Compound  Space group  Case  Theory  net unpaired spin inside the atomic Voronoi polyhedron [electrons]
zinc blende GaP  F-43m, cubic  defect pair of a Mg-for-Ga substitution and an O-for-P substitution, charge -1, spin 1/2, about Cs symmetry, nucleus: P with 4 Ga at 2.36 to 2.38 Å, 2.38 Å from the atom with the most spin  PBEsol on HSE06 geometries  0.044